Computed values

Compound	Symmetry	System	Theory	Volume per atom [Å³ per atom]
rhombohedral Cd2Sn2ZnSe5	R3m	at 1.5 GPa	vdW-DF2	26
hexagonal La6CoSn2	P-62m	-1.5% biaxial strain in the (0001) plane	HSE06	30
orthorhombic Ta7W	Cmmm	-2% uniaxial strain along [100]	r2SCAN	18
trigonal CoPtIr2Si5	P3m1	-	PET-OMat-S (machine-learned potential)	15